Calculated properties

triclinic C8H19N2O2PS2 in #2
functional: r2SCAN + spin-orbit coupling
spin-orbit-induced spin splitting in the valence band: 0.00 meV
spin-splitting coefficient αVB: 0.00 eV Å
conduction-band spin splitting: 0.00 meV
conduction band spin splitting parameter αc: 0.00 eV Å